crystal & space group & system & theory & remark & result \\
\hline
BNO$_3$PtSr$_4$ & P4/nmm & - & LDA & - & density 6.58 g/cm³; formation energy with respect to competing phases 52 meV atom⁻¹; total density of states (TDOS) at E$_F$ 0.05 per eV per atom \\
IrPd$_2$SbTe$_2$ & Pnma & (001) slab & RPBE & on the first side of (001), nearest to Ir & dissociative adsorption barrier of gas-phase H$_2$ (RPBE) 0.29 eV; RPBE energy of the H$_2$ dissociation transition state relative to the gas-phase molecule and clean surface 0.29 eV \\
NbMo2Si6 & C222 & - & r²SCAN & - & bulk modulus K 207 GPa \\
InN$_4$PZn$_2$ & Pmn2$_1$ & Zn-site Li & r2SCAN, against HSE06's band edges & - & ionisation energy of the defect's deepest level with respect to the closer band edge 0.44 eV; energy of the defect's acceptor level (E$_{VBM}$ = 0) 0.44 eV \\
LuNi4Sn & F-43m & (111) surface, no spin & r²SCAN & - & surface energy per unit area 1.6 J m-2 \\
Y$_{23}$Ir$_{20}$ intermetallic & P$\bar{3}$m1 & - & r²SCAN & - & shear modulus μ 50 GPa; elastic modulus (E) 130 GPa \\
B$_6$CuSi & Cmce & - & r²SCAN & - & heat of formation 0.0 eV atom⁻¹ \\
CsPdSe & P21/c & - & r2SCANh & - & calculated direct band gap 0.99 eV; calculated E$_{gap}$ with SO coupling 0.78 eV; density 5.62 g/cm³; formation energy with respect to competing phases 36 meV atom⁻¹ \\
CaGd$_3$Tb$_4$N$_8$ (calcium gadolinium terbium nitride) & I4/mmm & - & r²SCAN & - & density 8.66 g/cm³; formation energy with respect to competing phases 33 meV atom⁻¹; total density of states (TDOS) at E$_F$ 0.28 per eV per atom \\
Ti$_4$Co$_7$Si$_4$ (titanium cobalt silicide) & P$\bar{4}$m2 & - & r²SCAN & - & bulk modulus K 206 GPa \\
B$_6$BaC$_3$La$_2$Ni$_6$ & I4/mmm & (114) slab, spin polarisation off & r²SCAN & - & surface energy per unit area 1.2 J m-2 \\
ThAgAsO & Cmme & - & r²SCAN & - & heat of formation -2.0 eV atom⁻¹ \\
ZnNiF$_6$ (zinc nickel fluoride) & R$\bar{3}$ & (01$\bar{1}$2) slab & HSE06, as a correction to r2SCAN+rVV10 & - & ionization energy I from DFT-HSE06 11.62 eV \\
ScInTe$_2$ (scandium indium telluride) & R$\bar{3}$m & (0001) slab & r2SCAN+rVV10 & - & surface energy per unit area 0.3 J m-2 \\
Li$_3$PSe$_4$ (lithium tetraselenophosphate) & Pmn2$_1$ & start: r²SCAN & GW (G0W0 from r2SCAN) & - & calculated band gap E$_g$ 3.8 eV \\
Y$_7$Cr$_8$O$_{24}$ (yttrium chromium oxide) & Cm & - & r²SCAN & - & cell volume per atom 11 Å3/atom \\
KGaSe$_2$ (potassium gallium selenide) & I4/mcm & - & r2SCAN+rVV10 & - & bulk modulus K 30 GPa \\
YbNiP & P63/mmc & - & r²SCAN & the magnetic order is undecided & magnetic moment 0.1 Bohr magnetons per atom \\
YBi$_3$Mg$_{10}$O$_{16}$ (yttrium bismuth magnesium oxide) & P1 & - & r²SCAN & - & shear modulus μ 55 GPa; elastic modulus (E) 140 GPa \\
ZrW$_2$N$_4$ (zirconium tungsten nitride) & Pbcn & (101) slab & r²SCAN & - & surface energy per unit area 2.5 J m-2 \\
LaRu$_2$Ge$_2$ (lanthanum ruthenium germanide) & I4/mmm & - & PBEsol & - & cell volume per atom 18 Å3/atom \\
ZnMnSnO$_4$ (zinc manganese tin oxide) & P4$_1$22 & (001) slab & RPBE & - & RPBE-calculated nitrogen adsorption energy ΔE_N* 1.93 eV \\
BaAu$_2$SnSe$_4$ (barium gold tin selenide) & Pban & - & r²SCAN & - & magnetic moment 0.0 Bohr magnetons per atom \\
Ba4Sb2O & Pnma & - & an optimally tuned hybrid (PBE-based) & - & tuned fraction of short-range exact exchange 30.1 %; Wannier function spread (tuning orbital) 5.46 Å² \\